Formula; Symmetry; Case; Functional; Remark; Result
alpha-quartz SiO2; P3221; Ag on Si's site, with the pure elements as reservoirs; hybrid DFT (HSE06); not checked against measurements; defect formation energy at the valence band maximum (q = +3) 10.21 eV
rock-salt PbSe; Fm-3m; interstitial Mn, in the growth that favours it most, with chemical potentials relative to the elements of -0.66 eV for Mn; r2SCAN+rVV10 with HSE06 band edges; "a lower state may be missing; not checked against measurements"; "defect formation energy at the valence band maximum (q = +2) -0.01 eV; formation energy with the Fermi level at midgap 0.71 eV"
AsIn4P3; P-43m; point defect Te_P, an ordered alloy, in the growth that favours it most, with chemical potentials relative to the elements of -0.88 eV for Te and -0.7 eV for P; r2SCAN+rVV10 with HSE06 band edges + a hydrogenic model with r2SCAN's band mass; not checked against measurements; defect formation energy at the valence band maximum (q = 0) 0.55 eV
S3SeZn4; P-43m; point defect Mo_Zn, an ordered alloy, in the growth that favours it most, with chemical potentials relative to the elements of 0 eV for Mo and -0.5 eV for Zn; r2SCAN with HSE06 band edges; "an unsure finite-size correction; not checked against measurements"; defect formation energy at the valence band maximum (q = +3) 0.24 eV
Al4AsSb3; P-43m; point defect Co_i, an ordered alloy, in the growth that favours it most, with chemical potentials relative to the elements of -0.6 eV for Co; r2SCAN+rVV10 with HSE06 band edges; "a lower state may be missing; not checked against measurements"; "defect formation energy at the valence band maximum (q = +2) 1.67 eV; defect formation energy at the valence band maximum (q = +1) 1.15 eV; defect formation energy at the valence band maximum (q = 0) 2.53 eV; formation energy with the Fermi level at midgap 1.86 eV"
MgO2Zn; Pmc21; point defect Mo_i, an ordered alloy, in the growth that favours it most, with chemical potentials relative to the elements of -0.15 eV for Mo; r2SCAN with HSE06 band edges; "a lower state may be missing; the host itself is unstable; the chemical potentials are unsure; an unsure finite-size correction; not checked against measurements"; "defect formation energy at the valence band maximum (q = +3) -1.97 eV; defect formation energy at the valence band maximum (q = +2) -0.06 eV; formation energy with the Fermi level at midgap 3.81 eV"
InAl3As4; P-43m; Fe on In's site, an ordered alloy, in the growth that favours it most, with chemical potentials relative to the elements of 0 eV for Fe and -0.56 eV for In; r2SCAN with HSE06 band edges; "the defect may not keep this charge in a larger cell; not checked against measurements"; defect formation energy at the valence band maximum (q = +2) 1.70 eV
ferroelectric Bi2O9SrTa2; -; point defect Ar_i, in the growth that favours it most, with chemical potentials relative to the elements of 0 eV for Ar; r2SCAN with HSE06 band edges; "a lower state may be missing; the guest may have taken a host atom's site; not checked against measurements"; defect formation energy at the valence band maximum (q = +2) 0.62 eV
rhombohedral AlF3; -; point defect Mn_i, in the growth that favours it most, with chemical potentials relative to the elements of 0 eV for Mn; r2SCAN with HSE06 band edges; "a lower state may be missing; an unsure finite-size correction; the guest may have taken a host atom's site; not checked against measurements"; "defect formation energy at the valence band maximum (q = +4) -11.21 eV; defect formation energy at the valence band maximum (q = +3) -10.65 eV"
zinc-blende SZn; -; point defect Ge_S, in the growth that favours it most, with chemical potentials relative to the elements of 0 eV for Ge and -1.97 eV for S; r2SCAN with HSE06 band edges; not checked against measurements; "defect formation energy at the valence band maximum (q = +1) 1.39 eV; defect formation energy at the valence band maximum (q = 0) 2.59 eV; defect formation energy at the valence band maximum (q = -2) 7.26 eV; formation energy with the Fermi level at midgap 2.59 eV"
cubic AsB; -; point defect Ba_B, in the growth that favours it most, with chemical potentials relative to the elements of -3.2 eV for Ba and -0.24 eV for B; r2SCAN with HSE06 band edges; "not converged with the cell's size; not checked against measurements"; "defect formation energy at the valence band maximum (q = +1) 9.80 eV; defect formation energy at the valence band maximum (q = 0) 10.23 eV; defect formation energy at the valence band maximum (q = -1) 11.27 eV; formation energy with the Fermi level at midgap 10.23 eV"
galena (PbS); Fm-3m; interstitial W, in the growth that favours it most, with chemical potentials relative to the elements of -0.07 eV for W; r2SCAN+rVV10 with HSE06 band edges; "a lower state may be missing; not checked against measurements"; "defect formation energy at the valence band maximum (q = +5) 1.74 eV; defect formation energy at the valence band maximum (q = +4) 1.86 eV; defect formation energy at the valence band maximum (q = +3) 2.54 eV; formation energy with the Fermi level at midgap 3.47 eV"
O4SnZn2; P4122; point defect As_O, on the 8d site with 3 Zn + 1 Sn neighbours at a mean 2.04 Å, in the growth that favours it most, with chemical potentials relative to the elements of 0 eV for As and -2.62 eV for O; r2SCAN with HSE06 band edges; not checked against measurements; defect formation energy at the valence band maximum (q = +2) -0.96 eV
PbZrO3; Pbam; Fe on Pb's site, on the 4g site with 4 O neighbours at a mean 2.50 Å, with the pure elements as reservoirs; hybrid DFT (HSE06); "a hybrid suits this metal reservoir poorly; not checked against measurements"; "defect formation energy at the valence band maximum (q = -1) 3.21 eV; defect formation energy at the valence band maximum (q = -3) 10.49 eV"
zircon (O4SiZr); -; point defect Ge_Zr, in the growth that favours it most, with chemical potentials relative to the elements of -3.25 eV for Ge and -9.29 eV for Zr; r2SCAN with HSE06 band edges + a polaron self-interaction correction; not checked against measurements; defect formation energy at the valence band maximum (q = +1) 1.96 eV
stibnite Sb2S3; Pnma; As on S's site, on the 4c site with 3 Sb neighbours at a mean 2.72 Å, in the growth that favours it most, with chemical potentials relative to the elements of -0.06 eV for As and -0.53 eV for S; r2SCAN+rVV10 with HSE06 band edges; "an unsure finite-size correction; not checked against measurements"; defect formation energy at the valence band maximum (q = +5) -2.19 eV